An ordered monolayer of the carboxylic acid C5H10O2 (R-COOH → RCOO* + ½ H2, R = butyl) on bare Mo(110) surface was studied in r²SCAN+rVV10 on rev-vdW-DF2 geometries (remark: not checked against measurements; a small difference, which magnifies errors; at one density or more, a carboxylate has bent over, and binds through its carbon too), where its ΔE_rxn per additional molecule for a coverage change from 3.58 to 4.09 nm⁻² (exothermic if negative) equals -2.1 eV and its ΔE_rxn per additional molecule for a coverage change from 4.09 to 4.77 nm⁻² (exothermic if negative) equals -2.7 eV.

dissociation of adsorbed SiHI into SiI* and H* on Si-terminated Mo3Si(110) was studied in r²SCAN+rVV10//rev-vdW-DF2 (remark: the same calculation in rev-vdW-DF2 missed its lab check), where its activation barrier relative to the adsorbed reactant equals 0.15 eV.

Within r²SCAN ΔSCF on r²SCAN+rVV10 geometries, an N atom (bonded to 2 C and Zr, and to Zn of the surface) of intact adsorbed Zr(NMe2)4 on clean surface of InGaZnO4 in the amorphous phase (coverage 0.86 × 10¹⁴ cm⁻²) (remark: not checked against measurements; one small patch, and a learned potential made the glass; partly dissociated, with a bond stretched by over 18%) is found to have a binding-energy shift of the N 1s photoelectron peak relative to the N site bonded to 2 C and Zr in the gas-phase TDMAZ precursor of 1.51 eV, a ΔE_initial(N 1s) relative to N bonded to 2 C and Zr in Zr(NMe₂)₄(g) of 2.56 eV and a final-state (screening) part of the N 1s shift (relative to N bonded to 2 C and Zr in gaseous Zr(NMe2)4) of -1.05 eV.

The reaction Cl* + H* → HCl(g) (recombinative desorption) at two neighbouring top atoms (Si-Cl and Si-H) on otherwise H-saturated Si(111) (in-plane supercell area 1.15 nm²) was studied in r²SCAN+rVV10, where its zero-point correction to ΔE_rxn, to the separated products equals -0.08 eV.

Within transition-state theory on optB88-vdW//r²SCAN+rVV10, the reaction O-H* + Si(nPr)(OMe)3 → O-Si(nPr)(OMe)2* + MeOH (Si(nPr)(OMe)3 = trimethoxy(propyl)silane) on amorphous HfO2 with 6.7 OH per nm² (1.19 nm² cell, gas at 10 Pa) (remark: not checked against measurements; one patch of a glass that a learned potential made; other bonds change too) is found to have an EA (Arrhenius) for volatile product desorption at 250 °C of 0.69 eV and a log10(k_des/s⁻¹) of the gaseous product at 250 °C of 10.8.

an isolated neutral K–Ru atom pair (most stable electronic state found, E = 0 for the dissociated atoms) was studied in scalar-relativistic Hartree-Fock (remark: not checked against measurements), where its pair interaction energy at an interatomic distance of 2 Å equals 3.681 eV, its pair interaction energy at an interatomic distance of 2.2 Å equals 2.126 eV, its pair interaction energy at an interatomic distance of 2.4 Å equals 1.247 eV and its pair interaction energy at an interatomic distance of 2.6 Å equals 0.690 eV.

the Σ9 (7 7 10)/(-1 -1 14)[1-10] asymmetric tilt grain boundary in bcc W was studied in DFT-PBEsol (remark: the same calculation in r2SCAN missed its lab check), where its excess energy of the grain boundary per unit area equals 2.794 J/m2.

A surface Al atom (bonded to 6 Ni and 3 Al, and to Cl of the adsorbate; 0.2 Å above the adsorbate-free surface's top heavy atom) beside reacted GaCl3 (split into Cl2Ga (on Al and Ni) and Cl (on Al and Ni)) on bare NiAl(110) (coverage 1.08 per nm²) was studied in r²SCAN+rVV10 (remark: other products may be lower), where its shortest Al–Ni bond length equals 2.44 Å, its d_max(Al–Ni) equals 2.63 Å, its Al-Al bond length (min) equals 2.88 Å, its upper end of the Al–Al bond-length range equals 2.99 Å and its length of the Al-Cl bond to the adsorbed species equals 2.42 Å.